Q: What does PBEsol on HSE06 geometries give for Be at a substitutional site adjacent to Ge at a substitutional site in cubic diamond (carbon) (charge -1, spin 1/2, about C3v symmetry, nucleus: Be with 3 C at 1.61 Å and 1 Ge at 1.88 Å, part of the defect, 1.88 Å from the atom with the most spin)?
A: The isotropic ⁹Be hyperfine coupling a is -23.2 MHz, the axial ⁹Be hyperfine coupling b (A∥ = a + 2b) is -4.15 MHz, the quadrupole coupling eQVzz/h of ⁹Be is 1.79 MHz and the net spin on the atom (in its Voronoi cell) is 0.198 electrons.

Task: estimate the DFT-HSE06 result for Be incorporated on the Al sublattice in alpha-alumina (space group R-3c) (charge +1, spin 1, about C1 symmetry, nucleus: Be with 3 O at 1.58 to 1.60 Å, part of the defect, 2.8 Å from the atom with the most spin).
Answer: isotropic ⁹Be hyperfine coupling a 0.26 MHz, axial ⁹Be hyperfine coupling b (A∥ = a + 2b) -0.25 MHz, quadrupole coupling eQVzz/h of ⁹Be 2.13 MHz, field-gradient asymmetry η 0.11, net spin on the atom (in its Voronoi cell) -0.003 electrons and net p spin on the atom (in its PAW sphere) -0.002 electrons

Task: estimate the DD-PBE0 on HSE06 geometries result for Be incorporated on the Al sublattice adjacent to Si incorporated on the Al sublattice in aluminum nitride (AlN) (charge +1, spin 1/2, about Cs symmetry, nucleus: Be with 3 N at 1.70 to 1.78 Å, part of the defect, 2.59 Å from the atom with the most spin).
Answer: isotropic ⁹Be hyperfine coupling a 1.57 MHz, axial ⁹Be hyperfine coupling b (A∥ = a + 2b) -0.62 MHz, quadrupole coupling eQVzz/h of ⁹Be 2.02 MHz and net spin on the atom (in its Voronoi cell) 0.010 electrons

Task: estimate the r2SCAN on HSE06 geometries result for Be incorporated on the Ga sublattice adjacent to O incorporated on the As sublattice in gallium arsenide (GaAs) (charge -1, spin 1/2, about Cs symmetry, nucleus: Be with 1 O at 1.62 Å and 3 As at 2.32 to 2.47 Å, part of the defect, 3.75 Å from the atom with the most spin) (remark: this charge is never the stable one).
Answer: isotropic ⁹Be hyperfine coupling a 0.07 MHz, axial ⁹Be hyperfine coupling b (A∥ = a + 2b) -0.24 MHz, quadrupole coupling eQVzz/h of ⁹Be -0.92 MHz and net spin on the atom (in its Voronoi cell) 0.009 electrons